Simulation summary

| compound | case | functional | remark | result |
|---|---|---|---|---|
| gas-phase reaction of ReF6 with CH3CH(CH3)OH to form Re(CH3CH(CH3)O)F5 by proton transfer and HF elimination | - | ωB97X-D3(BJ) | - | reaction entropy at 298 K and 1 bar -23.1 J/(mol K); zero-point contribution to the reaction enthalpy -2.7 kJ/mol |
| a-In–Ga–Zn–O with cation ratio In:Ga:Zn = 2:1:2 | O atom (bonded to 1 In and 3 Zn; 3.59 Å from the defect) at an O vacancy (charge +2; the missing O was bonded to 1 In, 1 Ga and 1 Zn; nearest metals Zn at 2.7 Å, Zn at 2.7 Å, Ga at 2.8 Å, In at 3.1 Å and Ga at 3.6 Å) | r2SCAN meta-GGA | such values missed their lab check; a learned potential made the glass; includes a lasting rearrangement of the glass | quadrupole coupling C_Q of ¹⁷O -2.03 MHz; field-gradient asymmetry η 0.77 |
| single-layer MoS2 loaded with 5.7 nm⁻² of added F | recoil ejection of MoF6S2 from the surface, whole MoF6S2 group kicked along the outward surface normal, 1 Mo–S bond to the surface, group's Mo atom 2.59 Å below the topmost atom, 1.40 nm² cell, 0 K | RPBE on r²SCAN geometries | not checked against measurements | frozen-atom removal energy (to take neutral MoF6S2 far away with every atom frozen) 0.05 eV |
| Hf0.5Zr0.5O2 (orthorhombic) between TiN(111) contacts | Ti atom (bonded to 2 O at 1.97 to 2.21 Å, 3 N at 1.99 to 2.10 Å and 1 F at 2.22 Å; bonded to the added F; in the electrode's outer plane that the polarization points towards) at interstitial F (1.1 Å outside the electrode's outer plane that the polarization points towards) in a stack | r²SCAN ΔSCF | atoms' shifts narrowly missed their lab check; one small model of the interface; the stack's own moments are left out | core-level Ti 2p3/2 binding energy (from the Fermi level, calibrated to one measured line) 454.88 eV; core-level Ti 2p binding-energy shift (relative to the mean line inside the electrode without the defect) -0.23 eV |